Simulation summary

With r2SCAN ΔSCF on r2SCAN+rVV10 geometries, we obtain for a C atom (bonded to H and 2 C; one of 3 alike) of intact adsorbed pyridine on F-terminated monoclinic HfO₂(001) (7.6 bridging F/nm²) (adsorbed at an areal density of 0.95/nm²) (remark: not checked against measurements; one of several forms of this termination; the surface is metastable, as it has a lower form) a ΔEB(C 1s) vs. C bonded to H and 2 C in pyridine gas, averaged over 3 such atoms of 0.36 eV, an initial-state part of the C 1s shift (relative to C bonded to H and 2 C in gaseous pyridine, a mean over 3 such atoms) of 1.38 eV and a final-state (screening) part of the C 1s shift (relative to C bonded to H and 2 C in gaseous pyridine, a mean over 3 such atoms) of -1.02 eV. Calculations on the reaction Ti-O + CH3OH → Ti-OCH3 + H-O of one molecule with one Ti-O bond in TiO₂ (amorphous) (one bond selected for low ETS, r = 1.84 Å, CN(attacked Ti) = 6 O, CN(leaving O) = 2 Ti, θ(Ti–O–Ti) = 101°) with r2SCAN+rVV10 (remark: not checked against measurements; a learned potential made the glass; other bonds change too; the search is unsure in glasses with a metal; includes a lasting rearrangement of the glass) yield an insertion energy of the intact molecule from the gas phase to a site beside the bond in the empty glass of -0.11 eV. Calculations on a Zn atom (bonded to 5 O; 3.62 Å from the defect) at an O vacancy holding one H (charge -1; as H on metal; the missing O was bonded to 1 Ga and 3 Zn; nearest metals Ga at 1.7 Å, Zn at 1.9 Å, Zn at 2.1 Å, Zn at 2.3 Å and Ga at 3.5 Å) in amorphous oxide of Ga and Zn in the atomic ratio 1:2 with HSE06 on r2SCAN geometries (remark: such values missed their lab check; a learned potential made the glass; metals trap two of the electrons, and in HSE06 such forms are almost never as stable as charge +1) yield a ⁶⁷Zn quadrupole coupling C_Q (eQV_zz/h) of -12.4 MHz. Calculations on the fragmentation of adsorbed CH₂NH into CH₂ and NH adspecies on Al-terminated NiAl(100) with rev-vdW-DF2 (remark: this method missed its lab check) yield an activation barrier relative to the adsorbed reactant of 1.43 eV and an ETS relative to the gas-phase reactant of -1.41 eV. Calculations on an O atom (bonded to 2 In and 1 Ga; 2.91 Å from the defect) at interstitial H (charge +1; as a hydroxyl; nearest metals Zn at 2.2 Å, In at 2.4 Å, In at 2.6 Å, Ga at 2.6 Å and In at 2.9 Å) in amorphous In-Ga-Zn-O (In:Ga:Zn = 3:1:1) with HSE06 on r2SCAN geometries (remark: such values missed their lab check; a learned potential made the glass) yield a NQCC C_Q for ¹⁷O of 4.12 MHz. With DFT (r2SCAN), we obtain for an H on metal at interstitial H (charge -1) in amorphous In-Ga-Zn-O (In:Ga:Zn = 3:1:2) (remark: such values missed their lab check, which had only other elements; a learned potential made the glass; some sites aren't minima in HSE06; some sites include a lasting rearrangement of the glass; most sites probably have a lower form) an average absolute value of C_Q(²H) across 28 sites of 0.056 MHz, a min. absolute ²H QCC (C_Q, 28 sites) of 0.026 MHz, a max. absolute ²H QCC (C_Q, 28 sites) of 0.078 MHz, a 1σ scatter of absolute ²H C_Q values over 28 sites of 0.014 MHz and an average absolute quadrupolar coupling constant C_Q of H-2, 3 sites bonded to 2 In of 0.054 MHz. Calculations on Pt on In's site in zinc-blende InP in F-43m (in its lowest form at each charge) with DFT (r2SCAN) (remark: the spin is unsure) yield a (+/0) charge transition level above the VBM of 0.20 eV, a dε(+1/0)/dP, referenced to the VBM of -3 meV/GPa and a pressure dependence of the (+1/0) level depth below EC, d(EC − ET)/dP of 89 meV/GPa. Calculations on an O atom (bonded to 2 In and 1 Zn; to 3 In and 1 Zn without the defect; 3.69 Å from the defect) at interstitial H (charge -1; as a hydroxyl; nearest metals Zn at 2.4 Å, Zn at 2.4 Å, Zn at 2.5 Å, In at 2.5 Å and In at 3.1 Å) in amorphous oxide of In and Zn in the atomic ratio 5:1 with DFT (r2SCAN) (remark: not checked against measurements; a learned potential made the glass; metals trap two of the electrons, and in HSE06 such forms are almost never as stable as charge +1; includes a lasting rearrangement of the glass; without the cell's charged background, about 0.2 eV higher per unit of positive charge; with the core hole its sign may differ) yield an initial-state O 1s core-level shift (CLS) from the mean O binding energy in the defect-free film of -0.86 eV and an initial-state O 1s core-level shift (CLS) from the same atom's binding energy in the pristine structure of -1.46 eV. Calculations on an O vacancy with added 2 H near the interface of Hf0.5Zr0.5O2/SiO2 on Si(001) (0.1 Å into the amorphous SiO2 from interface 2, the first interface of SiO2 with Hf0.5Zr0.5O2) with DFT (r2SCAN) (remark: one site in one model; not checked against measurements) yield a ΔE_pass (molecular H₂ reference, EF at Si midgap, negative if exothermic) of -0.89 eV. Calculations on the WOF₄* → WOF₃* + F* step on Si-terminated t-WSi₂(112) at a CH₃ precoverage of 4.8 nm⁻² (slab area 1.24 × 10⁻¹⁴ cm² per cell) with harmonic transition-state theory on RPBE//rev-vdW-DF2 (remark: the layer rearranges into a higher form than its reference, and a lower one may exist; may be too fast, as any rise to the separated fragments isn't counted) yield a log10 of the forward rate constant in s⁻¹ at 200 °C of -10.4, a log10 of the forward rate constant in s⁻¹ at 300 °C of -6.5, a log10 of the forward rate constant in s⁻¹ at 400 °C of -3.8 and a log10(reaction probability per collision from the gas) at 300 °C, site blocking by the layer ignored of -23.1. With RPBE//rev-vdW-DF2, we obtain for the reaction SiCl4* → SiCl3* + Cl* on Si-terminated Mo3Si(110) precovered with 4.4 Cl per nm² (1.35 nm² cell) (remark: any barrier to entering the layer is left out; DFT didn't follow the whole path) an ETS relative to the gas-phase reactant of 1.09 eV. Calculations on a surface Ta atom (bonded to 5 N, and to Cl and W of the adsorbate; 0.4 Å below the adsorbate-free surface's top heavy atom; one of 2 alike) beside intact adsorbed WCl5 on clean (100) facet of the cubic polymorph of TaN (distorted structure) (adsorbed at an areal density of 0.65/nm²) with PBEsol ΔSCF on r2SCAN+rVV10 geometries (remark: its lab check passed, but had no case like this; the thin slab distorts; the surface is metastable, as it has a lower form; the slab is probably too thin, so it may be 0.4 eV off) yield a Ta 4f7/2 binding energy shift relative to the substrate peak of -0.03 eV. Calculations on V_O with 2 N substituting for 2 adjacent O, near the amorphous SiO₂/amorphous InGaZnO₄ interface (6.4 angstroms inside the InGaZnO₄ (amorphous) from interface 1) with HISS (remark: one site in one model; a metastable level in HSE06; a nearby site is lower; a lower state of another sort isn't counted; includes a wider rearrangement of the stack; an unsure charge correction; the same calculation in HSE06 missed its lab check) yield a (+4/+3) charge transition level above the VBM of amorphous InGaZnO₄ of 1.43 eV. Calculations on the boron-boron pair (B_N–B_N) in h-BN in P6₃/mmc, no. 194 (at the measured lattice, charge +1, spin 1/2, about Cs symmetry, nucleus: B with 4 B at 1.56 to 1.81 Å, part of the defect and with the most spin, mean of 2 alike) with r2SCAN on HSE06 geometries yield a CQ(¹¹B) of 4.24 MHz and a site spin magnetisation (Voronoi-cell integration) of 0.235 electrons. Calculations on the first transition state in the aqueous cleavage of the In-P bond of In(OH)2(H2O)-PH2 (a cluster model of InP) by HF (1 further explicit water, etchant at 1 mol/L, a path on which the metal first binds the new group; at this point: H transfer) with ωB97M-V/SMD//B3LYP-D4 yield an In–P(leaving group) Wiberg bond index of 0.68, an IAO atomic charge at the In centre of 1.45 e and an IAO atomic charge on the departing P atom of 0.00 e. With r2SCAN+rVV10//rev-vdW-DF2, we obtain for the reaction (MeCp)* → cyclo[C(CH2)CHCHCHCH]* + H* on Hf/N-terminated HfN(100) (remark: the same calculation in rev-vdW-DF2 missed its lab check) an activation barrier relative to the adsorbed reactant of 1.06 eV. With r2SCAN with semicore states, we obtain for an O atom (bonded to 2 In and 1 Zn at 1.92 to 2.15 Å) in amorphous In-Ga-Zn-O (In:Ga:Zn = 5:1:6) (sample 5, generated by quenching, no defect introduced) (remark: such values missed their lab check; a learned potential made the glass) a NQCC C_Q for ¹⁷O of 4.92 MHz. With DFT (r2SCAN), we obtain for an O atom (bonded to 3 In; 2.59 Å from the defect) at an O vacancy holding one H (charge +1; as H on metal; the missing O was bonded to 2 In and 2 Ga; nearest metals Ga at 1.9 Å, In at 2.3 Å, Ga at 2.4 Å, In at 2.5 Å and Ga at 3.4 Å) in amorphous oxide of In and Ga in the atomic ratio 3:1 (remark: such values missed their lab check; a learned potential made the glass; the structure isn't a minimum in HSE06; includes a lasting rearrangement of the glass) a NQCC C_Q for ¹⁷O of 4.81 MHz and an EFG tensor asymmetry of 0.41. Calculations on the etch step (*O)2SiF2 + HF(g) → (*O)SiF3 + *OH (HF breaking the Si-O back bond, with a neighbouring group of the surface as the proton's relay; once the site has reacted with 1 HF) on α-cristobalite SiO₂(101) surface with 4.9 NH₂ groups per nm² (simulation box with 1.63 nm² in-plane area) with HSE06-D3(BJ)//r2SCAN+rVV10 with a ωB97M-V cluster correction (remark: r2SCAN+rVV10 missed its lab check on barriers; the surface is metastable, as it has a lower form) yield an energy barrier from the adsorbed reactants to the transition state of 0.78 eV, a TS energy relative to isolated reactants of 0.22 eV and a reverse barrier height of 0.65 eV. Calculations on diffusion of the pair of substitutional Ta and a vacancy on Si sites along the coincidence interface of tetragonal MoSi2(110) with Ti-terminated TiN(111) (matched at 4:9 surface cells, rotated by 0.1°, TiN strained by 0.9% and 0.6%) with DFT (r2SCAN) (remark: this method missed its lab check; an idealized interface) yield a barrier height for diffusive migration along [1̄11] of 2.10 eV, an in-plane hopping barrier perpendicular to [1̄11] of 2.10 eV and an excess migration barrier over bulk for the easiest direction of 0.87 eV. With binary-encounter-Bethe (BEB) theory on G0W0 levels//ωB97X-D3(BJ), we obtain for gaseous Hf(OMe)4(SMe2) (name: (dimethyl sulfide)tetramethoxohafnium) (remark: not checked against measurements) a peak electron-impact total ionization cross section (TICS) of 35.2 Å² and an incident electron energy at maximum ionization cross section of 77 eV. Calculations on an O atom (bonded to 1 In and 3 Zn; 2.75 Å from the defect) at an O vacancy (charge +2; the missing O was bonded to 2 In and 2 Zn; nearest metals In at 2.2 Å, Zn at 2.2 Å, In at 2.3 Å, Zn at 2.8 Å and Zn at 3.4 Å) in amorphous oxide of In and Zn in the atomic ratio 1:2 with DFT (r2SCAN) (remark: not checked against measurements; a learned potential made the glass; without the cell's charged background, about 0.2 eV higher per unit of positive charge; with the core hole its sign may differ) yield an initial-state O 1s core-level shift (CLS) from the mean O binding energy in the defect-free film of 0.55 eV and an initial-state O 1s core-level shift (CLS) from the same atom's binding energy in the pristine structure of 0.14 eV. With DD-r2SCAN, we obtain for strontium at the hafnium position in ordered Hf₀.₅Zr₀.₅O₂ in Pc, no. 7 (total magnetization (μB): 1 for q = +1, 0 for q = 0) (remark: the same atoms are lower as another defect; such values missed their lab check) a vertical luminescence energy for conduction-band electron capture, initial defect charge +1 of 3.78 eV. Calculations on held-flat layered hexagonal ZnO with Se on the anion site at 4.17% occupancy (no applied stress or strain, modeled with a Zn₄₈O₄₆Se₂ cell) with DFT (LDA) (remark: not checked against measurements) yield a unit-cell dimension a of 3.387 Å and a unit-cell dimension along the c axis of 4.537 Å.